formula, system, theory, remark, ΔE_seg from a substitutional site in bulk NiSi2 (negative = attractive) [eV]
Ti replacing Si at the Σ5 (210) symmetric tilt boundary about [001] in fluorite-structured NiSi2, "substituting on the most open Si site, one solute atom per 1.30 nm²", r2SCAN meta-GGA, not checked against measurements, -0.22